DFT results

A surface Al atom (bonded to 3 O, and to Cl of the adsorbate; 0.4 Å above the adsorbate-free surface's top heavy atom; one of 3 alike) beside intact adsorbed GaCl3 on bare, unpassivated (0001) surface of the α polymorph of Al2O3 (coverage 0.73 per nm²) was studied in PBEsol ΔSCF on r2SCAN+rVV10 geometries (remark: its lab check passed, but had no case like this), where its core-level Al 2p3/2 binding-energy shift (relative to the substrate's own line) equals 0.48 eV.